Simulation summary

At the one-shot HSE06 on r²SCAN+rVV10 orbitals and geometries level, a freestanding ZrO2 membrane with (001) faces and 6 cation layers, derived from the monoclinic P21/c polymorph (2×1 in-plane supercell, bare slab, 1 Ta replacing Zr plus 1 N replacing O in a 54 Å² cell, dopants in the film's middle layers) (remark: not checked against measurements) shows a ΔE_sol for host + monoclinic TaON → doped host + monoclinic ZrO2 of 0.575 eV per Ta.